{"compound": "aqueous [Ce(H2PO4)2(H2O)7]²⁺", "system": "tricapped trigonal prismatic, singlet, ligand bound by 2 phosphoryl O, protonated at phosphoryl O ×4; ligand, in any protonation state: phosphate", "method": "ωB97M-V/SMD//B3LYP-D4 with no outer waters", "lowest Wiberg bond order from Ce to the ligand's phosphoryl O": 0.82, "highest Wiberg bond order from Ce to the ligand's phosphoryl O": 0.90, "lowest Wiberg bond order from Ce to water": 0.28, "highest Wiberg bond order from Ce to water": 0.41}